{"formula": "Li3BiSe4", "sg": "Cmmm", "xc": "PBEsol", "mass per unit volume [g/cm3]": 5.559, "mean distance to the closest neighbouring atom [Å]": 2.744, "a [Å]": 6.318, "b-axis lattice constant [Å]": 11.13, "c-axis lattice parameter [Å]": 4.634, "mean distance between the Li site and its first-shell neighbors [Å]": 2.758}
{"formula": "Cu2SiTe3", "sg": "Imm2", "expt.": "Cu2SiTe3 (cubic): density 5.47 g/cm³ (possibly tetragonal)", "xc": "r²SCAN", "a [Å]": 4.230, "b-axis lattice constant [Å]": 12.50, "c-axis lattice parameter [Å]": 5.906, "mass per unit volume [g/cm3]": 5.720, "mean distance to the closest neighbouring atom [Å]": 2.538}
{"formula": "C5H5BrNO4Re", "sg": "P-1", "case": "at 3 GPa", "xc": "HSE06+D3(BJ)", "theoretical energy gap [eV]": 3.93}
{"formula": "Ta2MoSi2C5", "sg": "P3m1", "case": "P3m1 chemical order, 21% hetero-pairs", "xc": "HSE06", "DOS within ~0.4 eV of E_F [states/eV per atom]": 0.286}
{"formula": "Y3Cu4Ge4", "sg": "Immm", "case": "-1.5% uniaxial strain along [001]", "xc": "r²SCAN", "strain energy E_s [meV per atom]": 2.458, "tension-positive uniaxial stress [GPa]": -3.095}
{"formula": "Pb2MgSe3", "sg": "Immm", "xc": "M08-SO", "theoretical energy gap [eV]": 2.60}
{"formula": "ZrNbC2", "sg": "P-3m1", "xc": "LDA", "DOS within ~0.4 eV of E_F [states/eV per atom]": 0.285}
{"formula": "YPdGa", "sg": "P-62m", "xc": "PBEsol", "DOS within ~0.2 eV of E_F [states/eV per atom]": 0.660}
{"formula": "xenon", "sg": "Im-3m", "case": "at a pressure of 1.5 GPa", "expt.": "Xe (solid, Fm-3m) at ambient pressure: exciton binding energy 1 eV (Frenkel exciton, gap minus lowest exciton energy), refractive index 1.443 (at 546.1 nm, solid at the triple point)", "xc": "HSE06+BSE", "E_B of the lowest-lying direct exciton [eV]": 0.895, "energy of the first bright exciton [eV]": 6.580, "n(589 nm) with excitonic effects": 1.767}
{"formula": "YScSb", "sg": "P4/nmm", "xc": "r²SCAN", "DOS within ~0.2 eV of E_F [states/eV per atom]": 0.817, "G_VRH [GPa]": 45.87, "aggregate Young's modulus Y (VRH) [GPa]": 114.2, "second-order elastic constant C11 [GPa]": 119.2, "second-order elastic constant C12 [GPa]": 58.06, "second-order elastic constant C13 [GPa]": 39.97}
{"formula": "SnGeSe4", "sg": "C2/m", "xc": "CAM-B3LYP", "remark": "doubtful", "absorption edge at α = 10 μm⁻¹ [eV]": 3.925, "reflectance at 589 nm [%]": 21.16, "refractive index at 589 nm": 2.704, "extinction coefficient at 589 nm": 0.000, "refractive index at 193 nm": 3.471, "extinction coefficient at 193 nm": 1.757}
{"formula": "CB4Cl6O", "sg": "R3m", "xc": "HSE06+D3", "theoretical energy gap [eV]": 5.41}